cobalt chromite spinel was studied in r2SCAN+U, where its density equals 5.18 g/cm³ and its energy above competing phases equals -81 meV/atom. Measurements on CoCr2O4 (Fd-3m) find a density of 5.14 g/cm³ (cubic).

CdZn2BeTe4 (I-42m) was studied in HSE, where its calculated band gap equals 2.51 eV.

CsLaTe4 (P4/nbm) was studied in r2SCAN+rVV10, where its density equals 5.51 g/cm³, its energy above competing phases equals -4 meV/atom and its cohesive energy equals 3.70 eV/atom.

tetragonal Y$_{2}$Ti$_{2}$Ge$_{2}$N (I4/mmm, tetragonal) was studied in r²SCAN, where its net magnetic moment equals 0.19 μB/atom.

CoGaSn (F-43m) was studied in RPA on RPBE's orbitals, for r2SCAN's lowest face, where its surface energy by the RPA equals 1.23 J/m².

Within r²SCAN, tetragonal bismuth oxyselenide (I4/mmm, tetragonal) is found to have a density of 9.43 g/cm³, an energy above competing phases of -49 meV/atom and a cohesive energy of 3.60 eV/atom.

Within optB86b-vdW, monoclinic SiSeS (P2$_{1}$/c, monoclinic) is found to have a net magnetic moment of 0.00 μB/atom.

monoclinic NbTeSeI$_{2}$ (C2/m, monoclinic) was studied in r2SCAN+D4, where its density equals 5.68 g/cm³.